Crystal	Case	Method	Remark	Result
dissociation of adsorbed AlBrI2 into AlI2* and Br* on Al-terminated Al3Ta(110)	-	rev-vdW-DF2	this method missed its lab check	activation barrier from the adsorbed reactant 0.39 eV; energy of the transition state relative to the gas-phase reactant -2.22 eV
reaction Mo((CH3)3CN)2(N(CH3)2)(NH2)* → Mo((CH3)3CN)2(NH2)* + N(CH3)2* on Mo/N-terminated β-Mo2N(001)	-	r²SCAN+rVV10//rev-vdW-DF2	the same calculation in rev-vdW-DF2 missed its lab check; the program warned about an electronic state	activation barrier from the adsorbed reactant 1.31 eV
elementary step CH3C(C)CHC(C)CH3* → CH3C(C)CH* + CH3CC* on Ru(0001) at an N precoverage of 3.9 nm⁻²	1.02 nm² cell	optB88-vdW//rev-vdW-DF2	the same calculation in rev-vdW-DF2 missed its lab check on clean surfaces' barriers; the layer rearranges into a higher form than its reference, and a lower one may exist; the search may have missed a lower arrangement of the layer	activation barrier from the adsorbed reactant 1.57 eV; reverse activation barrier from the separately adsorbed products 0.72 eV; energy of the transition state less that on the clean surface, both relative to the gas 1.01 eV
(CH3)3CNH2(ads) → (CH3)3CNH(ads) + H(ads) on the Mo(321) surface	-	r²SCAN+rVV10//rev-vdW-DF2	the same calculation in rev-vdW-DF2 missed its lab check	activation barrier from the adsorbed reactant 0.71 eV; energy of the transition state relative to the gas-phase reactant -1.05 eV
dissociation of adsorbed AlHCl into AlH* and Cl* on Al-terminated Al3Ti(110)	-	r²SCAN+rVV10//rev-vdW-DF2	the same calculation in rev-vdW-DF2 missed its lab check	activation barrier from the adsorbed reactant 0.39 eV
the reaction CH3CH2OH* → CH3CHOH* + H* on Rh(111) precovered with 6.0 Cl per nm²	1.01 nm² cell	r²SCAN+rVV10//rev-vdW-DF2	the same calculation in rev-vdW-DF2 missed its lab check on clean surfaces' barriers; the slab's lower magnetic state isn't used	activation barrier from the adsorbed reactant 0.82 eV; reverse activation barrier from the separately adsorbed products 0.59 eV; energy of the transition state less that on the clean surface, both relative to the gas 0.00 eV
SiHI3(ads) → SiHI2(ads) + I(ads) on CoSi(100) with mixed Co/Si termination	-	RPBE//rev-vdW-DF2	an adsorbate has partly split; the barrier may be too low, as DFT didn't follow the whole path; it probably has a faster way to split	activation barrier from the adsorbed reactant 0.19 eV
the reaction SiClF2* → SiF2* + Cl* on Si-terminated hexagonal MoSi2(10-11)	-	RPBE//rev-vdW-DF2	the saddle has no imaginary mode on a rigid slab	activation barrier from the adsorbed reactant 0.17 eV
AlH(CH2CHCH2)* → AlH* + CH2CHCH2* on Al/Ni-terminated NiAl(110)	-	optB88-vdW//rev-vdW-DF2	the same calculation in rev-vdW-DF2 missed its lab check	activation barrier from the adsorbed reactant 0.72 eV
the reaction NiCp2* → Ni(Cp)* + (Cp)* on Ni-terminated δ-Ni2Si(100) (axes b < a < c)	-	rev-vdW-DF2	this method missed its lab check; DFT didn't follow the whole path; the saddle is mainly another motion than the bond's breaking	activation barrier from the adsorbed reactant 0.64 eV; energy of the transition state relative to the gas-phase reactant -1.10 eV
SiH(CH3)3(ads) → Si(CH3)3(ads) + H(ads) on the Co(0001) surface	-	rev-vdW-DF2	this method missed its lab check; the path may rise further; it probably has a faster way to split; only an estimate, as no saddle converged	activation barrier from the adsorbed reactant 0.38 eV; energy of the transition state relative to the gas-phase reactant -0.01 eV
the reaction Al(Me-amd)(CH3)* → Al(Me-amd)* + CH3* on Al-terminated θ-CuAl2(001)	Me-amd: N,N'-dimethylacetamidinate	RPBE//rev-vdW-DF2	the barrier may be too low, as DFT didn't follow the whole path	activation barrier from the adsorbed reactant 0.77 eV
reaction NH3* → NH2* + H* on Si-terminated ZrSi2(021) (axes c < a < b)	-	RPBE//rev-vdW-DF2	-	activation barrier from the adsorbed reactant 1.00 eV; energy of the transition state relative to the gas-phase reactant 0.49 eV
CH3C(CH2)OH(ads) → CH3C(CH)OH(ads) + H(ads) on NiSi(111) with mixed Ni/Si termination	-	RPBE//rev-vdW-DF2	-	activation barrier from the adsorbed reactant 1.06 eV; energy of the transition state relative to the gas-phase reactant 0.38 eV
cyclo[C(CF3)CHC(CF3)OSiHO]* + * → cyclo[C(CF3)CHC(CF3)OSiO]* + H* over Ir(211)	-	optB88-vdW//rev-vdW-DF2	the same calculation in rev-vdW-DF2 missed its lab check; the saddle is mainly another motion than the bond's breaking	activation barrier from the adsorbed reactant 0.43 eV
the reaction Al(CH2CHCH2)Cl* → Al(CH2CHCH2)* + Cl* on Al/Ir-terminated IrAl(110)	-	optB88-vdW//rev-vdW-DF2	the same calculation in rev-vdW-DF2 missed its lab check; the top lies below the separated reactants or products	activation barrier from the adsorbed reactant 0.79 eV
the reaction CH3CH* → CH3* + CH* on Si-terminated MnP-type RhSi(011) (axes b < a < c)	-	RPBE//rev-vdW-DF2	-	activation barrier from the adsorbed reactant 2.07 eV
reaction Ti(N(CH3)2)Cl* → Ti(N(CH3)2)* + Cl* on Si-terminated C49-TiSi2(021) (axes a < c < b)	-	optB88-vdW//rev-vdW-DF2	the same calculation in rev-vdW-DF2 missed its lab check	activation barrier from the adsorbed reactant 0.80 eV
SiI2OCH3(a) → CH3O(a) + SiI2(a) at the Si-terminated TaSi2(10-12) surface	-	r²SCAN+rVV10//rev-vdW-DF2	the same calculation in rev-vdW-DF2 missed its lab check	activation barrier from the adsorbed reactant 0.28 eV
Al(CH3)Cl2* → AlCl2* + CH3* on Al/Co-terminated CoAl(110)	-	r²SCAN+rVV10//rev-vdW-DF2	the same calculation in rev-vdW-DF2 missed its lab check; the slab's lower magnetic state isn't used	activation barrier from the adsorbed reactant 0.30 eV; energy of the transition state relative to the gas-phase reactant -1.59 eV
CFCO(ads) → CCO(ads) + F(ads) on the Cu(111) surface	-	r²SCAN+rVV10//rev-vdW-DF2	the same calculation in rev-vdW-DF2 missed its lab check	activation barrier from the adsorbed reactant 0.44 eV
conversion of cyclo[C(CH3)(SiI)CHCHCHCH]* to cyclo[C(CH3)(Si)CHCHCHCH]* + I* over PtSi(011) (Si-terminated, axes chosen so that b < a < c)	-	RPBE//rev-vdW-DF2	the saddle has no imaginary mode on a rigid slab	activation barrier from the adsorbed reactant 0.00 eV
AlCl3F(ads) → AlCl2F(ads) + Cl(ads) on RhAl(110) with mixed Al/Rh termination	-	optB88-vdW//rev-vdW-DF2	the same calculation in rev-vdW-DF2 missed its lab check	activation barrier from the adsorbed reactant 0.52 eV
C2H5(ads) → CH3CH(ads) + H(ads) on Ti5Si3(0001) with mixed Si/Ti termination	-	rev-vdW-DF2	this method missed its lab check; the program warned about an electronic state; the barrier may be too low, as DFT didn't follow the whole path	activation barrier from the adsorbed reactant 0.97 eV
reaction cyclo[C(CH2CH3)CH2CH2CHCH]* → EtCpH* + H* on Si-terminated IrSi(011) (axes b < a < c)	EtCpH: 1-ethylcyclopentadiene	r²SCAN+rVV10//rev-vdW-DF2	the same calculation in rev-vdW-DF2 missed its lab check	activation barrier from the adsorbed reactant 1.08 eV
the reaction W(CH3)6* → W(CH3)5* + CH3* on W(110)	-	r²SCAN+rVV10//rev-vdW-DF2	the same calculation in rev-vdW-DF2 missed its lab check	activation barrier from the adsorbed reactant 0.02 eV; energy of the transition state relative to the gas-phase reactant -1.03 eV
CH3CHCH(ads) → CH2CHCH(ads) + H(ads) on TiN(100) with mixed N/Ti termination	-	optB88-vdW//rev-vdW-DF2	the same calculation in rev-vdW-DF2 missed its lab check	activation barrier from the adsorbed reactant 1.40 eV
the reaction NH2* → NH* + H* on Si-terminated tetragonal WSi2(112)	-	r²SCAN+rVV10//rev-vdW-DF2	the same calculation in rev-vdW-DF2 missed its lab check; the surface itself rearranges	activation barrier from the adsorbed reactant 1.73 eV
the reaction NHN* → N2* + H* on Ni(111)	-	optB88-vdW//rev-vdW-DF2	the same calculation in rev-vdW-DF2 missed its lab check	activation barrier from the adsorbed reactant 0.74 eV
CHNH2* → NH2* + CH* on Co/Si-terminated CoSi2(110)	-	optB88-vdW//rev-vdW-DF2	the same calculation in rev-vdW-DF2 missed its lab check	activation barrier from the adsorbed reactant 1.13 eV